First-principles data

Within DFT-PBEsol, CeCoGeH (P4/nmm) is found to have a ΔE_f of -0.6 eV atom⁻¹.